First-principles data

| Compound | Symmetry | Case | Theory | Remark | Result |
|---|---|---|---|---|---|
| orthorhombic Co<sub>2</sub>Pt<sub>3</sub>Mo<sub>3</sub> | Pmm2 | - | DFT (r2SCAN) | - | density of states within about 0.2 eV of the Fermi level 0.766 states/eV per atom; spin polarisation near the Fermi level -20.89 %; largest spin moment on one atom 1.822 μB |
| orthorhombic Al<sub>4</sub>CuAg<sub>3</sub> | Pmmm | - | hybrid DFT (HSE06) | - | density of states within about 0.2 eV of the Fermi level 0.272 states/eV per atom |
| rhombohedral IrCo<sub>3</sub>Ta<sub>2</sub> | R-3m | - | DFT (r2SCAN) | - | density of states within about 0.2 eV of the Fermi level 0.916 states/eV per atom; spin polarisation near the Fermi level -16.85 %; largest spin moment on one atom 1.595 μB |
| rhombohedral Ag<sub>3</sub>Co<sub>4</sub> | R-3m | uniaxial [11-20] strain of +0.75% | DFT-PBEsol | - | density of states within about 0.2 eV of the Fermi level 0.638 states/eV per atom; spin polarisation near the Fermi level -52.94 %; largest spin moment on one atom 1.750 μB; energy relative to the unstrained cell 0.461 meV/atom; uniaxial stress, positive in tension 1.458 GPa |
| tetragonal BiSc<sub>4</sub>Se<sub>3</sub> | I4/mmm | - | AM05 | - | density of states within about 0.2 eV of the Fermi level 0.533 states/eV per atom |
| tetragonal SiC | P-4m2 | - | N12 | - | density of states within about 0.2 eV of the Fermi level 0.195 states/eV per atom |
| trigonal Al<sub>2</sub>CuNi<sub>3</sub> | P3m1 | under biaxial strain of +2.4% in the (11-20) plane, other dimensions fixed | hybrid DFT (HSE06) | - | density of states within about 0.2 eV of the Fermi level 0.422 states/eV per atom; energy relative to the unstrained cell 14.02 meV/atom; mean in-plane stress, positive in tension 7.282 GPa |
| trigonal NbCrMo<sub>2</sub>N<sub>4</sub> | P-3m1 | - | BLYP | - | density of states within about 0.2 eV of the Fermi level 0.494 states/eV per atom |
| orthorhombic Sn<sub>2</sub>GaBa<sub>2</sub> | Cmc2<sub>1</sub> | - | DFT-PBEsol | - | density of states within about 0.2 eV of the Fermi level 0.659 states/eV per atom |
| Ni5Ag4 | I4/mmm | - | DFT-PBEsol | - | density of states within about 0.2 eV of the Fermi level 1.340 states/eV per atom; spin polarisation near the Fermi level -65.50 %; largest spin moment on one atom 0.392 μB |
| CsFeSb | P4/nmm | - | DFT-PBEsol | - | density of states within about 0.2 eV of the Fermi level 1.180 states/eV per atom; largest spin moment on one atom 2.166 μB |
| orthorhombic AlZnZr<sub>2</sub> | Pmmm | - | HSE12 | - | density of states within about 0.2 eV of the Fermi level 0.507 states/eV per atom; mean Fermi velocity 3.927 10⁵ m/s |
| cubic SnGd<sub>3</sub>S | Pm-3m | - | optPBE-vdW | - | density of states within about 0.2 eV of the Fermi level 1.433 states/eV per atom; spin polarisation near the Fermi level -47.48 %; largest spin moment on one atom 6.694 μB |
| hexagonal Tl<sub>2</sub>MgP<sub>2</sub> | P6<sub>3</sub>/mmc | - | DFT (r2SCAN) | - | density of states within about 0.2 eV of the Fermi level 0.162 states/eV per atom; shear modulus (Hill average) 23.73 GPa; Young's modulus (Hill average) 61.67 GPa; elastic constant C11 91.29 GPa; elastic constant C12 32.08 GPa; elastic constant C13 26.45 GPa |
| cubic GaRu<sub>2</sub>Ti | Fm-3m | lattice parameters set to TiCo<sub>2</sub>Ga values | rSCAN | - | density of states within about 0.2 eV of the Fermi level 0.758 states/eV per atom; mean Fermi velocity 3.860 10⁵ m/s |
| monoclinic Cr<sub>3</sub>Mo<sub>2</sub>C<sub>2</sub> | C2/m | - | hybrid DFT (HSE06) | doubtful: the average over energy may be far from the value at the Fermi level itself, and can even change the other way | density of states within about 0.2 eV of the Fermi level 0.448 states/eV per atom |
| trigonal Cu<sub>2</sub>Ni<sub>7</sub> | P-31m | - | DFT (r2SCAN) | - | density of states within about 0.2 eV of the Fermi level 1.074 states/eV per atom; spin polarisation near the Fermi level -69.80 %; shear modulus (Hill average) 89.63 GPa; Young's modulus (Hill average) 234.6 GPa; elastic constant C11 352.0 GPa; elastic constant C12 138.6 GPa |
| rhombohedral InNi<sub>2</sub>PtSc<sub>4</sub> | R-3m | - | DFT-PBEsol | - | density of states within about 0.2 eV of the Fermi level 0.678 states/eV per atom; shear modulus (Hill average) 35.20 GPa; Young's modulus (Hill average) 95.63 GPa; elastic constant C11 166.5 GPa; elastic constant C12 93.27 GPa; elastic constant C13 79.31 GPa |
| tetragonal AlGa<sub>4</sub>Co<sub>5</sub> | P4/mmm | uniaxial [110] strain of +1.5% | HSE12s+SOC | doubtful: the cells may be in different spin or electronic states, so their differences needn't come from the stated change | density of states within about 0.2 eV of the Fermi level 0.229 states/eV per atom |
| rhombohedral Al<sub>2</sub>Co<sub>4</sub>OsCr | R-3m | - | DFT (r2SCAN) | - | density of states within about 0.2 eV of the Fermi level 0.394 states/eV per atom; spin polarisation near the Fermi level 93.82 %; largest spin moment on one atom 2.186 μB |
| hexagonal AuZnSb | P6<sub>3</sub>mc | ε<sub>biax</sub> = -3% in the (0001) plane | DFT (r2SCAN) | - | density of states within about 0.2 eV of the Fermi level 0.398 states/eV per atom |
| trigonal Mo<sub>2</sub>ZrSiC<sub>4</sub> | P3m1 | ε<sub>biax</sub> = -0.5% in the (11-20) plane | DFT (r2SCAN) | - | density of states within about 0.2 eV of the Fermi level 0.325 states/eV per atom; energy relative to the unstrained cell 0.602 meV/atom; mean in-plane stress, positive in tension -1.454 GPa |
| cubic TaTiBa<sub>2</sub>O<sub>6</sub> | Fm-3m | - | DFT-PBEsol | - | density of states within about 0.2 eV of the Fermi level 0.208 states/eV per atom; shear modulus (Hill average) 107.6 GPa; Young's modulus (Hill average) 269.4 GPa; Poisson's ratio (Hill average) 0.252; longitudinal speed of sound in a polycrystal 6.527 km/s; transverse speed of sound in a polycrystal 3.758 km/s |
| tetragonal Co<sub>4</sub>W<sub>4</sub>Ta | I4/mmm | lattice parameters set to TaW<sub>4</sub>Mo<sub>4</sub> values | DFT-PBEsol | - | density of states within about 0.2 eV of the Fermi level 1.207 states/eV per atom; spin polarisation near the Fermi level -1.30 %; shear modulus (Hill average) 49.34 GPa; Young's modulus (Hill average) 130.3 GPa; elastic constant C11 163.8 GPa; elastic constant C12 97.25 GPa |